Computed values

* CaH4ZnO4, two-dimensional (2D) nanosheet, biaxially strained in plane by -1%: PBE electron affinity 1.50 eV
* Zn3Cd3S5Se [P3m1]: PBEsol conduction-band effective mass 0.13 mₑ
* AgKBrI [R3m]: HSE06@PBE calculated Eg^dir 3.313 eV
* Ni4NaF13 [I-4]: PBE+U maximum local spin moment 2.250 Bohr magnetons